Na3Sr3AsPSb in P-6 was studied in DFT-HSE06, where its electron effective mass m* equals 0.17 m_e.
SrPb2Te2Se in C2/m was studied in HISS, where its electron effective mass m* equals 0.21 m_e.
Within DFT-r2SCAN, BaSrSbI in R3m is found to have an electron effective mass m* of 0.41 m_e.
Within DFT-r2SCAN, Zr2Pt2AlBi in I-42d is found to have an electron effective mass m* of 0.76 m_e.
Cd2SiGePAs3 in P1 was studied in DFT (LDA), where its electron effective mass m* equals 0.04 m_e.
Sc2GaF9 in P-3m1 was studied in TASK (remark: doubtful), where its electron effective mass m* equals 5.57 m_e.
Within DFT-PBEsol, Ag4Zn2TiGeSe8 in C2 is found to have an electron effective mass m* of 0.14 m_e.
Fr3HBr2 in P-3m1 was studied in DFT-r2SCAN, where its electron effective mass m* equals 0.44 m_e.
A two-dimensional (2D) nanosheet of indium aluminum selenide InAlSe3 in R3m (1 monolayer) was studied in rVV10, where its electron effective mass m* equals 0.17 m_e.
Within r2SCAN+D3(BJ), the calcium manganese rhenium oxide Ca2MnRe3O16 in Cm (remark: doubtful) is found to have an electron effective mass m* of 8.34 m_e.
Within DFT-r2SCAN, the barium lead zirconium oxide BaPbZr2O6 in Fm-3m is found to have an electron effective mass m* of 0.39 m_e.
Within rVV10, a two-dimensional (2D) nanosheet of ScBi2SbTe6 in Pm (2 monolayers) (remark: doubtful) is found to have an electron effective mass m* of 0.19 m_e.